Calculated properties

Formula & Symmetry & Theory & Remark & Mixing energy relative to HfWO$_{5}$ and HfMoO$_{5}$ in the Pm structure [meV/atom] \\
\hline
ordered HfMo$_{0.5}$W$_{0.5}$O$_{5}$ & Cm & PET-MAD-S 1.6 (machine-learned potential) & doubtful: the cell and its end members may not have kept one structure & 2.901 \\